amorphous In-Ga-Zn-O (In:Ga:Zn = 2:1:1), O atom (bonded to 3 In and 1 Ga; 2.60 Å from the defect) at an O vacancy holding two H (charge +2; as one H on metal and a hydroxyl; the missing O was bonded to 3 In and 1 Zn; nearest metals Zn at 1.8 Å, In at 2.1 Å, In at 2.4 Å, In at 2.4 Å and Ga at 3.8 Å) by LAK on r2SCAN geometries (remark: such values missed their lab check; a learned potential made the glass) -> quadrupole coupling C_Q of ¹⁷O 2.31 MHz
amorphous In-Ga-Zn-O (In:Ga:Zn = 1:1:2), O atom (bonded to 1 Ga and 3 Zn; to 1 Ga and 2 Zn without the defect; 2.60 Å from the defect) at interstitial H (charge -1; as H on metal; nearest metals Zn at 1.7 Å, In at 1.9 Å, Ga at 2.9 Å, Zn at 3.4 Å and Zn at 3.5 Å) by r²SCAN (remark: such values missed their lab check; a learned potential made the glass; usually not the lowest form at this charge) -> quadrupole coupling C_Q of ¹⁷O -2.59 MHz, field-gradient asymmetry η 0.42
a-InGaZnO$_{4}$ obtained at a quenching rate of 3 K ps⁻¹, O atom (bonded to 1 In and 2 Ga; 1.84 Å from the defect) at interstitial H (charge +1; as a hydroxyl; nearest metals Ga at 2.3 Å, Ga at 2.4 Å, In at 2.6 Å, Ga at 3.0 Å and Ga at 3.0 Å) by r²SCAN (remark: such values missed their lab check; a learned potential made the glass) -> quadrupole coupling C_Q of ¹⁷O 5.04 MHz, field-gradient asymmetry η 0.04
amorphous In-Ga-Zn-O (In:Ga:Zn = 4:2:3), O atom (bonded to 2 In and 2 Ga; 3.71 Å from the defect) at an O vacancy (charge 0; the missing O was bonded to 3 In and 1 Zn; nearest metals In at 1.9 Å, In at 2.2 Å, Zn at 2.3 Å, In at 2.3 Å and Zn at 3.2 Å) by LAK on r2SCAN geometries (remark: such values missed their lab check; a learned potential made the glass; it may ionize in a larger cell) -> quadrupole coupling C_Q of ¹⁷O 3.49 MHz
amorphous In-Ga-Zn-O (In:Ga:Zn = 2:2:1), O atom (bonded to 3 In and 1 Ga; 3.77 Å from the defect) at interstitial H (charge +1; as a hydroxyl; nearest metals Ga at 2.4 Å, Ga at 2.4 Å, In at 2.9 Å, In at 3.1 Å and Ga at 3.1 Å) by HSE06 on r2SCAN geometries (remark: such values missed their lab check; a learned potential made the glass; the sign means little, as η is near 1) -> quadrupole coupling C_Q of ¹⁷O -3.16 MHz
amorphous In-Ga-Zn-O (In:Ga:Zn = 1:3:2), O atom (bonded to 1 In, 2 Ga and 1 Zn at 1.93 to 2.24 Å), defect-free, quenched sample 3 by r²SCAN (remark: such values missed their lab check; a learned potential made the glass; the sign means little, as η is near 1) -> quadrupole coupling C_Q of ¹⁷O -2.53 MHz, field-gradient asymmetry η 0.94
amorphous In-Ga-Zn-O (In:Ga:Zn = 3:1:2), O atom (bonded to 2 In and 1 Zn at 1.89 to 2.12 Å), defect-free, quenched sample 2 by HSE06 on r2SCAN geometries (remark: such values missed their lab check; a learned potential made the glass) -> quadrupole coupling C_Q of ¹⁷O 4.22 MHz
amorphous In-Ga-Zn oxide (In:Ga:Zn = 4:1:1), O atom (bonded to 2 In and 1 Ga; 2.07 Å from the defect) at an O vacancy (charge +2; the missing O was bonded to 3 In and 1 Ga; nearest metals Ga at 2.1 Å, In at 2.5 Å, In at 2.5 Å, In at 2.6 Å and Zn at 2.8 Å) by r²SCAN (remark: such values missed their lab check; a learned potential made the glass) -> quadrupole coupling C_Q of ¹⁷O 3.94 MHz, field-gradient asymmetry η 0.80
amorphous In-Ga-Zn-O (In:Ga:Zn = 1:2:1), O atom (bonded to 1 In, 2 Ga and 1 Zn at 1.85 to 2.24 Å) (the higher in coupling of 2 such), defect-free, quenched sample 1 by LAK on r2SCAN geometries (remark: such values missed their lab check; a learned potential made the glass; the sign means little, as η is near 1) -> quadrupole coupling C_Q of ¹⁷O 2.73 MHz
a-In-Zn-O (cation ratio In:Zn = 1:1), O atom (bonded to 3 In and 1 Zn; 3.48 Å from the defect) at interstitial H (charge -1; as a hydroxyl; nearest metals Zn at 2.5 Å, In at 2.6 Å, In at 2.7 Å, Zn at 2.8 Å and In at 2.8 Å) by HSE06 on r2SCAN geometries (remark: such values missed their lab check; a learned potential made the glass; it may ionize in a larger cell; metals trap two of the electrons, and in HSE06 such forms are almost never as stable as charge +1; includes a lasting rearrangement of the glass) -> quadrupole coupling C_Q of ¹⁷O 2.80 MHz
amorphous In-Ga-Zn-O (In:Ga:Zn = 2:1:2), O atom (neighbours Ga at 1.82 Å (which has 4 O), Zn at 2.01 Å (4 O), In at 2.08 Å (4 O); 2.77 Å from the defect) at an O vacancy (charge +2; the missing O was bonded to 1 Ga and 3 Zn; nearest metals Ga at 2.1 Å, Zn at 2.2 Å, Zn at 2.3 Å, Zn at 2.7 Å and Zn at 3.2 Å) by HSE06 on r2SCAN geometries (remark: such values missed their lab check; a learned potential made the glass; includes a lasting rearrangement of the glass) -> quadrupole coupling C_Q of ¹⁷O 5.44 MHz, field-gradient asymmetry η 0.83
amorphous In-Ga-Zn oxide (In:Ga:Zn = 3:1:1), O atom (bonded to 3 In and 1 Zn; 3.29 Å from the defect) at an O vacancy holding one H (charge +1; as H on metal; the missing O was bonded to 3 In and 1 Ga; nearest metals Ga at 1.7 Å, In at 2.3 Å, In at 2.6 Å, In at 2.7 Å and In at 3.3 Å) by LAK on r2SCAN geometries (remark: such values missed their lab check; a learned potential made the glass; the sign means little, as η is near 1) -> quadrupole coupling C_Q of ¹⁷O -2.57 MHz